DFT results

rVV10 run on C6H4S4 (P21/c) (remark: doubtful) finished: me* = 1.49 mₑ